aminated m-HfO₂(001) (3.8 μ-NH₂ nm⁻², 3.8 μ-OH nm⁻²), surface Hf atom (bonded to 5 O and N, and to F of the adsorbate; 1.2 Å below the adsorbate-free surface's top heavy atom) beside intact adsorbed MoF6, adsorption density 0.95 nm⁻² by r2SCAN+rVV10 (remark: the surface is metastable, as it has a lower form; at best metastable, as a reacted form is lower) -> shortest Hf-O bond distance 2.00 Å, maximum Hf–O bond length 2.28 Å, bond length d(Hf-N) 2.22 Å, surface–adsorbate Hf–F bond length 2.17 Å